Simulation summary

[BEEF-vdW] AlMoW2 (Ama2, orthorhombic): mean density of states in a window of roughly ±0.4 eV centred on EF = 0.403 states/eV per atom
[DFT-LDA] Ti3Ta3Ge4 (C2), neutral Ti vacancy (site 1 of 2), 30-atom cell: mean density of states in a window of roughly ±0.4 eV centred on EF = 0.518 states/eV per atom